DFT results

At the r2SCAN meta-GGA level, Ag4Sr2Te3S in #38 (remark: doubtful: the cell and its end members may not have kept one structure) shows a mixing energy relative to SrAg2Te2 and SrAg2S2 in the I4/mmm structure of 23.13 meV per atom. According to DFT-LDA, Sr2Ag4TeS3 in Amm2 (remark: doubtful: it includes the strain energy of another functional's geometry) has a mixing energy relative to SrAg2Te2 and SrAg2S2 in the I4/mmm structure of 24.60 meV per atom.